Calculated properties

At the DFT (r2SCAN) level, Nb2Mo2Mn8InAlSn2 (#123) shows a density of 7.77 g/cm³, an energy above competing phases of 61 meV/atom, a cohesive energy of 3.97 eV/atom and a states at Fermi level of 0.45 per eV per atom.
At the DFT (r2SCAN) level, BiIr2O6 (#162) shows a density of 9.91 g/cm³, an energy above competing phases of 66 meV/atom and a cohesive energy of 4.68 eV/atom.
At the r2SCAN+U level, potassium cobalt formate (KCo(HCO2)3) (#15) (remark: the magnetic order is undecided) shows a net magnetic moment of 0.21 μB per atom.
According to DFT (r2SCAN), Sc6Si (#148) has a net magnetic moment of 0.00 μB per atom.